Computed values

Compound	Space group	Theory	Formation energy [eV per atom]
beta-Ca3Al2N4	-	r²SCAN+rVV10	-1.39
ZrTaN3	Pnma, no. 62	DFT-r2SCAN	-1.47
Gd2CuO4	I4/mmm	DFT-r2SCAN	-2.88
Sr2SiS4	P21, no. 4	r²SCAN+rVV10	-1.84